When Ag2Au2As3PO8 (Pm, No. 6) is calculated with rev-vdW-DF2, the energy of mixing ΔE_mix (reference states: AgAuP2O4 and AgAuAs2O4, both in space group Pm) is 5.580 meV/atom.